DFT results

ordered Al0.5In0.5N (R3m, No. 160) (-1% biaxial strain parallel to (0001)) was studied in DFT-PBEsol, where its strain energy equals 2.862 meV atom⁻¹ and its ⟨σ∥⟩ (tension positive) equals -3.458 GPa.
Within DFT-r2SCAN, K3MnGe2O7 (C2/c) is found to have a maximum site-projected spin moment of 3.640 μB.